Simulation summary

When the Br/Ge1Si1/H stack (1% compressive strain, 1.5E13 electrons/cm²) is calculated with LDA (rigid bands), the Stark shift of the gap is 70 meV.

We ran r²SCAN on Al/Ge co-doped 4H-SiC (N_Al = 10^19.6 cm⁻³, N_Ge = 10^19 cm⁻³, T_growth = 1500 °C, anion share = 1) and found that its log10 of the holes per cm³ is 18.86, its acceptor level is 0.160 eV and its supersaturation is -0.221 eV.

When La2Os2I in P-6m2 (face: (0 0 1)) is calculated with DFT-r2SCAN, the share of the equilibrium shape on {0001} is 43 %.

We ran DFT-r2SCAN on ScRh3C(111) in Pm-3m and found that its surface energy is 2.1 J/m2.

When Th3N2S2F2 in I-4m2 is calculated with vdW-DF3-opt2, the volume is 17 Å³/atom.

We ran r²SCAN+rVV10 on YbAu4 in I4/m and found that its density is 17.10 g/cm³ and its states at Fermi level is 1.26 per eV per atom.

We ran DFT-r2SCAN on ZrSb(010) in Cmcm and found that its surface energy is 0.9 J/m2.

When (Zn, Ag)-codoped CuGaSe2 (10^16 and 10^20.7 cm⁻³, respectively) annealed at 400 °C following growth at 950 °C with anion share 1, copper share 1 and a hydrogen partial pressure of 10^0 bar is calculated with HSE (33% exact exchange) defect energies with mass action, the log10 of the compensating charge per cm³ is 17.82 and the supersaturation is -0.0952 eV.

We ran DFT-r2SCAN on the (10-1) surface of SrPtP in P21/c and found that its surface energy is 0.7 J/m2.

When Sr3SnSe4 in I-43m is calculated with r²SCAN+rVV10, the volume is 30 Å³/atom.

When TaWSi4 in P6222 (no spin) is calculated with DFT-r2SCAN, the volume is 14 Å³/atom.

We ran DFT-r2SCAN on V_{O}⁰ in Sr2CoNbO6 in Fm-3m and found that its change of the net moment by a vacancy is 0.00 μB.